DFT results

1. Ba$_{2}$HfZrO$_{6}$ (No. 123), As at the O position (next to 2 Hf), 1/18 substitution: RPBE (remark: doubtful) computed widest gap near the Fermi level 0.756 eV
2. Nb$_{6}$BiSb (No. 200): GGA-PBE density of states within about 0.4 eV of the Fermi level 0.597 states/eV per atom
3. (010) PdNiGe$_{2}$ surface (No. 11), 5.3 Å slab: GGA-PBEsol work function 4.5 eV
4. zinc-blende SiGe (F-43m), (110) surface, 9.8 Å film, hydrogen-capped: HSEsol ionization potential 4.9 eV